Calculated properties

compound, space group, system, functional, result
B₂PAs, P4̄m2, -, PBEsol, softest optical mode frequency at q = 0 (negative if unstable) 245.0 1/cm
SrPt₃In₂, P6/mmm, -, rev-vdW-DF2, softest optical mode frequency at q = 0 (negative if unstable) -54.73 1/cm
NbAu, P2₁/m, -, PET-OMAD-S (machine-learned potential), softest optical mode frequency at q = 0 (negative if unstable) 57.32 1/cm
Li2GaRhO4, P2/m, -, HSE06, softest optical mode frequency at q = 0 (negative if unstable) 158.6 1/cm
TiMoS4, R3m, -, HSE06+D3(BJ), softest optical mode frequency at q = 0 (negative if unstable) 42.51 1/cm
PtGe₂, Pnnm, "(001)-plane biaxial strain: +2%, cell clamped out of plane", r2SCAN, softest optical mode frequency at q = 0 (negative if unstable) 80.08 1/cm
MgP2O6, P-31m, -, PET-OMAD-S (machine-learned potential), "softest optical mode frequency at q = 0 (negative if unstable) 284.6 1/cm; κl,avg (300 K) 30.22 W/mK; lattice thermal conductivity perpendicular to the c axis at 300 K 39.40 W/mK; lattice thermal conductivity κL along c at 300 K 11.86 W/mK; orientation-averaged phonon thermal conductivity at 300 K for isotopically pure material 30.79 W/mK"
Cs₂Ca₂AsP, P4mm, -, r2SCAN, "softest optical mode frequency at q = 0 (negative if unstable) 46.18 1/cm; κl,avg (300 K) 1.446 W/mK; lattice thermal conductivity perpendicular to the c axis at 300 K 1.805 W/mK; lattice thermal conductivity κL along c at 300 K 0.730 W/mK; orientation-averaged phonon thermal conductivity at 300 K for isotopically pure material 1.462 W/mK"